r2SCAN meta-GGA predicts that an O atom (bonded to 2 Ga and 1 Zn at 1.81 to 1.93 Å) in amorphous Ga-Zn oxide (Ga:Zn = 1:1) (defect-free, quenched sample 5) (remark: such values missed their lab check; a learned potential made the glass) has a ¹⁷O NMR quadrupolar coupling parameter C_Q of 5.53 MHz and an electric field gradient asymmetry parameter of 0.40.